Computed values

| compound | system | theory | remark | desorption energy of the gaseous product [eV] |
|---|---|---|---|---|
| chlorinated monoclinic HfO2(-111) bearing 2.3 terminal Cl nm⁻² and 6.9 bridging Cl nm⁻² | etch step *HfCl2 + *O + HF(g) + H2O(g) → *HfCl2-F + *O-H + H2O(g) (HF splitting its H-F bond over HfCl2 and O, with H2O as the proton's relay), at a site where one Hf atom starts bonded to O at 1.98, O at 2.03, O at 2.06, O at 2.17, O at 2.31, Cl at 2.42, Cl at 2.73 Å, 1.31 nm² cell | ωB97M-V//r2SCAN+rVV10 | not checked against measurements; a better way to the gas may need less; includes the strain of a crowded layer | 0.75 |
| Mo(110) with a terrace Cl coverage of 3.6 nm⁻² | etch step *MoOCl2 + *Cl → MoOCl3(g) (the Mo is an adatom, and takes Cl from the terrace), 1.12 nm² cell | rev-vdW-DF2//r2SCAN+rVV10 | not checked against measurements; the open-shell product is less sure; the product is barely a minimum | 4.90 |
| Cl-terminated Si(001)-(2×1) under −3.0% in-plane strain | reaction SiH4(g) + Cl* → H* + SiH3Cl(g) (exchange with a surface group; the two bonds swap partners) at a surface Si atom, 2.22 nm² cell | RPBE//r2SCAN+rVV10 | not checked against measurements; includes a rearrangement after desorption | -1.30 |
| Ru(0001) with a terrace Cl coverage of 4.0 nm⁻² | etch step *RuCl + *Cl → RuCl2(g) (the Ru is an adatom, and takes Cl from the terrace), 1.01 nm² cell | rev-vdW-DF2//r2SCAN+rVV10 | not checked against measurements; the open-shell product is less sure; the product is barely a minimum | 4.62 |
| amorphous SiO2 surface bearing 4.1 OH per square nanometre | etch step (*O)3Si(OH) + HF(g) + NH3(g) → (*O)2SiF(OH) + *OH + NH3(g) (HF breaking the Si-O back bond, with NH3 as the proton's relay), at a site where one Si atom starts bonded to O at 1.60, O at 1.63, O at 1.64, O at 1.64 Å, 1.45 nm² cell | ωB97M-V//r2SCAN+rVV10 with a CCSD(T) cluster correction | not checked against measurements; a better way to the gas may need less; one patch of a glass that a learned potential made; one site of one small amorphous model; the surface is metastable, as it has a lower form | 0.64 |
| stepped H-covered Si(001)-(2×1) with SB steps of the nonrebonded type | reaction H* + H* → H2(g) (recombinative desorption) at two neighbouring atoms of a step's edge (Si-H and Ge-H), 4.73 nm² cell | rev-vdW-DF2//r2SCAN+rVV10 | not checked against measurements; a state with two lone dangling bonds may have a lower, spin-polarized form; includes a rearrangement after desorption; its electronic state is in doubt | 0.08 |
| Cl-passivated Ge(110) | reaction GeH4(g) + Cl* → GeH3* + HCl(g) (exchange with a surface group; the two bonds swap partners) at a surface Ge atom, 1.36 nm² cell | HSE06-D3(BJ)//r2SCAN+rVV10 | not checked against measurements; a state may be no true minimum; includes a rearrangement after desorption; includes the strain of a crowded layer | -2.08 |
| clean rutile TiO2(110) surface | etch step *OH + *OH → *O + H2O(g) (H2O forming from OH and a neighbouring OH; once the site has reacted with 2 HBr), 1.15 nm² cell | rev-vdW-DF2//r2SCAN+rVV10 | not checked against measurements; a better way to the gas may need less; sensitive to the slab's thickness | 1.49 |
| adsorbate-free β-Si3N4(0001) | etch step *NH2 + *NH → *N + NH3(g) (NH3 forming from NH2 and a neighbouring NH; once the site has reacted with 3 HCl), 1.50 nm² cell | ωB97M-V//r2SCAN+rVV10 | not checked against measurements; the surface is metastable, as it has a lower form | 2.13 |
| ZrF4 (β polymorph), (100) surface | ligand transfer F* + BCl3 → Cl* + BFCl2, which hands Cl to a top Zr atom (originally bonded to 6 F; already with 2 Cl in place of as many F), 1.54 nm² cell | r2SCAN+rVV10 | not checked against measurements; includes a rearrangement after desorption; other bonds change too | -0.58 |
| hydroxylated α-Al2O3(0001), with 15.3 bridging OH per nm² | reaction O-H* + Hf(NEt2)4 → O-Hf(NEt2)3* + HNEt2 (first ligand exchange), 1.37 nm² cell | RPBE//r2SCAN+rVV10 | not checked against measurements; includes a rearrangement after desorption; other bonds change too | -2.39 |